DFT results

crystal & symmetry & theory & result \\
\hline
tetragonal Mn5Co8Ge3 (manganese cobalt germanide) & I4/mmm, #139 & DFT-r2SCAN & largest local moment 3.18 μB; magnetization 1.46 T; absolute spin polarisation at the Fermi level 96 %; energy change from FM to the most stable non-FM ordering 67 meV per magnetic atom \\
hexagonal U5Si3C & P63/mcm, #193 & DFT-r2SCAN & largest local moment 2.14 μB; magnetization 0.08 T; absolute spin polarisation at the Fermi level 15 % \\
hexagonal NaCu2W2Cl9 (sodium copper tungsten chloride) & P-6, #174 & DFT-r2SCAN & largest local moment 1.27 μB; magnetization 0.00 T; energy change from FM to the most stable non-FM ordering -117 meV per magnetic atom \\
tetragonal CaLa3Ni4O12 (calcium lanthanum nickel oxide) & P-42m, #111 & DFT-r2SCAN & largest local moment 0.81 μB; magnetization 0.16 T; absolute spin polarisation at the Fermi level 100 %; energy change from FM to the most stable non-FM ordering 7 meV per magnetic atom \\